Computed values

| crystal | space group | system | functional | remark | isotropic ²⁹Si hyperfine coupling a [MHz] | axial ²⁹Si hyperfine coupling b (A∥ = a + 2b) [MHz] |
|---|---|---|---|---|---|---|
| diamond cubic Si | Fd-3m | Ga on Si's site next to In on Si's site, charge -1, spin 1/2, about C3v symmetry, nucleus: Si with 4 Si at 2.35 to 2.36 Å, 3.65 Å from the atom with the most spin, mean of 3 alike | DFT-HSE06 | the isotropic part lacks core polarization | -24.5 | -3.86 |